Simulation summary

Crystal, System, Functional, Remark, "Core-level Hf 4f7/2 binding energy (from the vacuum level of the adsorbate-free surface, calibrated to one measured line) [eV]"
pristine (001) facet of m-HfO2, "surface Hf atom (bonded to 5 O, and to C of the adsorbate; 0.7 Å below the adsorbate-free surface's top heavy atom) beside intact adsorbed InMe3, adsorption density 0.95 nm⁻²", PBEsol ΔSCF on r2SCAN+rVV10 geometries, "its lab check passed, but had no case like this; the surface is metastable, as it has a lower form; its calibration, in a metal, may not carry over; less sure for a transition metal in a compound", 21.78